Computed values

Formula & Space group & System & Functional & Remark & Result \\
\hline
Si(100)-(2×1) with the dangling bond of every dimer atom saturated by one H & - & C atom (in C3H7O; bonded to H, O and 2 C) of reacted acetone (turned into C3H7O (with H from the slab, on Si)), adsorbed at an areal density of 0.85/nm² & r2SCAN on r2SCAN+rVV10 geometries & other products may be lower & Bader charge on C in the ground state 0.51 e; final-state Bader charge of C, including the core-hole charge -0.59 e; Bader electron gain ΔN of the adsorbate in response to core ionization (overestimates the transferred charge) 0.17 \\
cation-deficient wurtzite GaN with 2.08% of cation sites vacant to compensate Si on 6.25% of cation sites & - & fully relaxed, one Ga$_{44}$Si$_3$N$_{48}$ SQS, lowest unconstrained polarization switching pathway found for 48 f.u. & PBEsol & not checked against measurements & energy barrier to polarisation reversal, ΔE$_b$ 91.8 meV per formula unit \\
amorphous In-Ga-Zn oxide (In:Ga:Zn = 4:2:3) & - & O atom (bonded to 1 In and 2 Ga; 3.27 Å from the defect) at an O vacancy (charge 0; the missing O was bonded to 1 In, 1 Ga and 1 Zn; nearest metals Ga at 1.5 Å, Zn at 1.6 Å, In at 2.1 Å, In at 3.2 Å and In at 3.4 Å) & HSE06 on r2SCAN geometries & such values missed their lab check; a learned potential made the glass & ¹⁷O C_Q -5.02 MHz \\
amorphous In-Ga-Zn oxide (In:Ga:Zn = 5:1:6) & - & O atom (bonded to 4 In and 1 Zn; 2.97 Å from the defect) at an O vacancy holding one H (charge +1; as H on metal; the missing O was bonded to 4 In; nearest metals In at 1.9 Å, In at 2.3 Å, In at 2.3 Å, In at 2.4 Å and In at 3.8 Å) & HSE06 on r2SCAN geometries & such values missed their lab check; a learned potential made the glass & ¹⁷O C_Q 1.18 MHz \\
hydroxylated α-Al2O3(0001), with 15.3 bridging OH per nm² & - & S atom (bonded to O of the surface; accepting 2 H bonds from O) of adsorbed atomic S, coverage 0.73 per nm² & r2SCAN on r2SCAN+rVV10 geometries & - & Bader charge on S in the ground state -0.22 e \\
hydrogenated amorphous silicon carbonitride (SiCN:H) with 39% H (modelled as Si36N22C28H54) & - & one Ne atom, at one cell's bottleneck, centred 1.96 Å from the nearest atom of the undisturbed glass, closest contact Ne to H 2.19 Å & r2SCAN+rVV10 & not checked against measurements; the glass is a bond-switching model & E$_a$ for permeation (highest transition state on the easiest route through the glass vs. the free gas) 0.11 eV; overall diffusion barrier along the optimal minimum-energy path (MEP) through the glass, referenced to the lowest-energy site 0.24 eV; ZPE correction to the activation energy of permeation 0.02 eV \\
the reaction W(CH3)6* → W(CH2)(CH3)5* + H* on W(110) & - & - & rev-vdW-DF2 & a reactant or product has no intact minimum & r(C···H) of the scissile bond in the transition structure 1.49 angstrom; magnitude of the TS imaginary frequency with the slab atoms held fixed 1062 cm-1; transition-state net Bader charge of the adsorbate -0.45 e; change in forward activation energy on including zero-point energy -0.14 eV \\
bare amorphous InGaZnO4 & - & surface Zn atom (bonded to 3 O, and to Xe of the adsorbate; 1.9 Å below the adsorbate-free surface's top heavy atom) beside reacted XeF2 (split into Xe (on Zn) and 2 × F (on Ga)), coverage 0.86 per nm² & PBEsol ΔSCF on r2SCAN+rVV10 geometries & its lab check passed, but had no case like this; one small patch, and a learned potential made the glass; other products may be lower & Zn 2p3/2 binding energy shift relative to the substrate peak 0.55 eV \\
complexation equilibrium [HfCl$_2$(OH)$_2$(H$_2$O)$_2$] + H⁺ + Cl⁻ ⇌ [HfCl$_3$(OH)(H$_2$O)$_2$] + H$_2$O in aqueous medium & - & - & ωB97M-V/C-PCM//B3LYP-D4 with no outer waters and a literature proton hydration energy & not checked against measurements, and ωB97M-V/SMD's mean absolute error on binding constants is 8.1 log units & common logarithm of the reaction equilibrium constant at 25 °C 0.1 \\
(Ga, La)-codoped w-AlN with Ga on 4.17% and La on 4.17% of cation sites & - & stress-free, Al$_{44}$Ga$_2$La$_2$N$_{48}$ SQS supercell, one configuration, monodomain & r2SCAN & not checked against measurements & C$_{11}$ 363 GPa; C$_{12}$ 135 GPa; C$_{13}$ 106 GPa; C$_{33}$ 361 GPa; C$_{44}$ 106 GPa \\
chd adsorbed on Si-terminated TiSi(210) (axes b < c < a) & - & chd: 1,3-cyclohexadiene & optB88-vdW//rev-vdW-DF2 & the same calculation in rev-vdW-DF2 missed its lab check & E$_{ad}$ (negative = bound) -1.18 eV; formation energy with CH$_4$(g) and H$_2$(g) as reference states 5.32 eV \\
amorphous gallium zinc oxide with an atomic Ga:Zn ratio of 2:1 & - & O atom (neighbours Ga at 1.80 Å (which has 4 O), Ga at 1.94 Å (5 O), Ga at 1.97 Å (3 O); 2.9 Å from the defect) at an O vacancy holding one H (charge 0; as H on metal; the missing O was bonded to 2 Ga and 2 Zn; nearest metals Ga at 1.9 Å, Zn at 2.1 Å, Ga at 2.1 Å, Zn at 3.2 Å and Ga at 3.2 Å) & LAK on r2SCAN geometries & not checked against measurements; a learned potential made the glass; this form is never the stable one in HSE06 & isotropic hyperfine interaction constant of the ¹⁷O nucleus -35.1 MHz; smallest-magnitude ¹⁷O A-tensor principal component -25.5 MHz; ¹⁷O hyperfine tensor eigenvalue of second-largest magnitude -25.6 MHz; largest-magnitude principal component of the oxygen-17 hyperfine interaction -54.1 MHz \\
H-decorated Σ11 (113)[1$\bar{1}$0] STGB of FCC Cu & - & interstitial, 3.14 solute atoms/nm² & r2SCAN + Landauer transport & this method missed its lab check on pure metals' clean boundaries & increase in resistance-area product over the clean boundary 0.0629 fΩ m²; RA 0.128 fΩ m²; mean reflection coefficient for electrons 12.7 %; Landauer conductance per unit cross-sectional area 0.9906 ×10¹⁵ S/m² \\
3C-SiC & - & substitutional Al impurity at the C site & r2SCAN & - & nearest-neighbour Al–C distance, charge state +5 1.98 angstrom; aluminum displacement from the lattice site in the +5 charge state 1.59 angstrom; nearest-neighbour Al–C distance, charge state +4 2.02 angstrom; aluminum displacement from the lattice site in the +4 charge state 1.50 angstrom; nearest-neighbour Al–C distance, charge state +3 2.06 angstrom; aluminum displacement from the lattice site in the +3 charge state 1.41 angstrom \\
amorphous indium gallium oxide with an atomic In:Ga ratio of 3:1 & - & O atom (of a hydroxyl; neighbours In at 2.17 Å (which has 5 O), In at 2.32 Å (6 O), In at 2.37 Å (6 O); H at 0.978 Å; 0.98 Å from the defect) at interstitial H (charge -1; as a hydroxyl; nearest metals In at 2.6 Å, In at 2.7 Å, In at 2.8 Å, In at 2.9 Å and In at 3.1 Å) & HSE06 on r2SCAN geometries & such values missed their lab check; a learned potential made the glass; it may ionize in a larger cell; metals trap two of the electrons, and in HSE06 such forms are almost never as stable as charge +1 & ¹⁷O C_Q -4.85 MHz; asymmetry parameter η of the electric field gradient tensor 0.32 \\
wurtzite AlN(0001) thin-film capacitor with its top and bottom Rh(001) electrodes shorted together & - & 8 cation layers, mismatch taken up by straining the fcc Rh, abrupt interfaces, no domain walls, layers counted from the electrode the polarization points away from & r2SCAN+rVV10 & not checked against measurements & mean net Bader charge on the cations of cation layer 1 2.39 e; mean net Bader charge on the cations of cation layer 2 2.40 e; mean net Bader charge on the cations of cation layer 3 2.40 e; mean net Bader charge on the cations of cation layer 4 2.40 e; mean net Bader charge on the cations of cation layer 5 2.40 e; mean net Bader charge on the cations of cation layer 6 2.40 e \\
sinoite (Si$_2$N$_2$O) & - & pair made of a substitutional F impurity at the O site and a substitutional P impurity at the Si site, q = -2 & r2SCAN & such values missed their lab check & initial-state ΔE$_B$(N 1s), defective minus perfect crystal, for a single atom 1.7 Å from the defect centre (lower signed value of 2 site types there) -1.90 eV; N 1s BE shift vs. defect-free bulk in the initial-state approximation (single atom 1.7 Å from the defect centre, higher-valued of 2 environments at this distance) -1.56 eV; initial-state shift in N 1s core-electron binding energy (ΔCEBE) from its perfect-crystal value, for a single atom 2.2 Å from the defect center -3.74 eV; initial-state shift in N 1s core-electron binding energy (ΔCEBE) from its perfect-crystal value, for a single atom 3.4 Å from the defect center -1.57 eV; initial-state ΔE$_B$(N 1s), defective minus perfect crystal, for a single atom 3.9 Å from the defect centre (lower signed value of 2 site types there) -1.62 eV; N 1s BE shift vs. defect-free bulk in the initial-state approximation (single atom 3.9 Å from the defect centre, higher-valued of 2 environments at this distance) -0.80 eV \\
thermal ALD of RuSi on Ru/Si-terminated CsCl-type RuSi(110) from RuF5, then SiH3Cl & - & doses: 10 Pa for 2 s then 100 Pa for 10 s, with 5 s purges & a mean-field microkinetic model on optB88-vdW//rev-vdW-DF2 (worse than guessing on published processes) & this model missed its lab check; some by-products' volatility is assumed; saturation is unsure, as dense layers rebuild the surface; self-limited growth, off the film's composition; the amount may depend on the film's assumed reach & net Ru atom uptake per ALD cycle at 400 °C 1.3 atoms/nm²; net Si atom uptake per ALD cycle at 400 °C 1.9 atoms/nm² \\
third transition state in the aqueous cleavage of the Si-O bond of Si(OH)3-OAl(OH)3⁻ (a cluster model of a silicate of Al) by HF & - & 3 further explicit waters, etchant at 1 mol/L, associative path; at this point: Si-O breaks & ωB97M-V/SMD//B3LYP-D4 & - & Si–O(leaving group) Wiberg bond index 0.21; IAO charge on the central Si atom 1.94 e; IAO charge on the leaving O -0.93 e \\
F in place of one Si atom 4.5 Å below the Si-terminated hexagonal MoSi2(10-11) surface & - & F shifts off the site during geometry optimization & r2SCAN+rVV10 on rescaled rev-vdW-DF2 geometries & the same calculation in rev-vdW-DF2 missed its lab check on pure metals & F-for-Si substitutional energy with μ(F) = E(HF, gas) − ½E(H$_2$, gas) and μ(Si) = E(solid Si) per atom 3.26 eV \\
CoSi & P2$_1$3, no. 198 & substitutional Co on the Si sublattice paired with a single Si vacancy & r2SCAN & not checked against measurements; uses lower magnetic states in which it wasn't relaxed & association energy for Si vacancy and Co on Si's site (energy released on pairing) 0.20 eV \\
third transition state in the aqueous cleavage of the Si-Si bond of SiH(GeH3)2-SiH3 (a cluster model of SiGe) by F⁻ & - & 3 further explicit waters, etchant at 1 mol/L, associative path; at this point: Si-O forms and H transfer & B3LYP-D4/C-PCM & - & Si–Si distance to the leaving group 4.520 angstrom; absolute value of the imaginary frequency 849 cm-1; d(Si–O) of the forming bond 2.136 angstrom; ∠(forming bond, bond to LG) 37 degrees \\
AlOF (amorphous) & - & reaction Al(Me2amd)3* → Al vacancy + Al(Me2amd)3(g) (Me2amd = N,N'-dimethylacetamidinate) at a top Al atom (originally bonded to 4 F and 2 O), reconstructed surface, 1.39 nm² cell & RPBE//r2SCAN+rVV10 & not checked against measurements; a state may be metastable; one site of one small amorphous model & E$_{des}$ of the etch product 0.17 eV \\
nitrided SiO2 on Si(001) & - & O atom (bonded to 2 Si at 1.62 to 1.65 Å with an angle of 153°; 3.1 Å from the defect's centre; 0.9 Å into the amorphous SiO2 from the interface) at an N dangling bond (backed by two Si) with S in place of the N (charge 0; 2.1 Å into the amorphous SiO2 from the interface) in a stack & r2SCAN ΔSCF on HSE06 geometries & atoms' shifts narrowly missed their lab check; one small model of the interface & O 1s core-level shift relative to the same atom in the defect-free structure 0.13 eV \\